DFT results

GGA-PBEsol run on LiBaAs in P-6m2, +2.4% biaxial strain in the (0001) plane finished: E_strain = 8.537 meV/atom, average in-plane normal stress (+ tensile, − compressive) = 2.106 GPa
MACE-MPA-0 (machine-learned potential) run on Fe3Co4Ni2Si3 in P-3m1, -2% biaxial strain in the (0001) plane finished: E_strain = 12.77 meV/atom, average in-plane normal stress (+ tensile, − compressive) = -9.456 GPa
GGA-PBE run on spinel CdIn2O4 in Fd-3m, -2% biaxial strain in the (110) plane finished: E_strain = 7.313 meV/atom, average in-plane normal stress (+ tensile, − compressive) = -4.011 GPa
GFN1-xTB (tight binding) run on NbW6 in Fmmm, -3% uniaxial strain along [100], other dimensions held finished: E_strain = 20.04 meV/atom, uniaxial stress σ (positive in tension) = -13.43 GPa
SevenNet-l3i5 (machine-learned potential) run on rhombohedral AgAuCd2Bi2 in R3m, rhombohedral, (0001) plane strained biaxially by +1% finished: E_strain = 0.507 meV/atom, average in-plane normal stress (+ tensile, − compressive) = 0.308 GPa
GGA-PBE run on 19H-carborundum, (10-10) plane strained biaxially by -0.5% finished: E_strain = 1.142 meV/atom, average in-plane normal stress (+ tensile, − compressive) = -2.714 GPa
GGA-PBEsol run on monoclinic InGa2AlO6 in Cm, monoclinic, (010) plane strained biaxially by +1.5% finished: E_strain = 4.610 meV/atom, average in-plane normal stress (+ tensile, − compressive) = 4.720 GPa
GFN1-xTB (tight binding) run on Al2PAs in R3m, -1.5% uniaxial strain along [0001] finished: E_strain = 1.692 meV/atom, uniaxial stress σ (positive in tension) = -1.681 GPa
PET-OMAD-S+D3(BJ) (machine-learned potential) run on hexagonal indium(II) telluride (InTe) in P6_3/mmc, hexagonal, (0001) plane strained biaxially by -2.4% finished: E_strain = 7.658 meV/atom, average in-plane normal stress (+ tensile, − compressive) = -1.637 GPa
GGA-PBEsol run on monoclinic Na5InGe2 in P2_1/m, monoclinic, uniaxial strain ε = +1.6% along [100] finished: E_strain = 0.406 meV/atom, uniaxial stress σ (positive in tension) = 0.329 GPa
GGA-PBE run on CsSrBr3 in Pnma, +3% biaxial strain in the (001) plane finished: E_strain = 4.825 meV/atom, average in-plane normal stress (+ tensile, − compressive) = 0.628 GPa
r²SCAN run on Hf3ZrO8 in P-42m, -1.5% biaxial strain in the (001) plane (remark: doubtful) finished: E_strain = 9.627 meV/atom